Simulation summary

Ti4LaPb2LiO12 (space group I4/mmm) was studied in DFT-LDA, where its frequency of the lowest Γ-point optical mode (negative values denote imaginary frequencies) equals -194.0 cm-1.
SrKCO3F (space group P-6m2) (+1% isotropic strain within the (11-20) plane) was studied in DFT (PBE), where its frequency of the lowest Γ-point optical mode (negative values denote imaginary frequencies) equals 65.07 cm-1, its mean electronic dielectric constant ε∞ equals 2.295 and its isotropically averaged refractive index n(λ → ∞) equals 1.515.
AlN (+2% [11-20] uniaxial strain, lateral dimensions fixed) was studied in DFT-LDA, where its frequency of the lowest Γ-point optical mode (negative values denote imaginary frequencies) equals 238.4 cm-1.
AlNaSi (space group P4/nmm) (+2.25% isotropic strain within the (001) plane) was studied in DFT (PBEsol), where its frequency of the lowest Γ-point optical mode (negative values denote imaginary frequencies) equals 106.2 cm-1.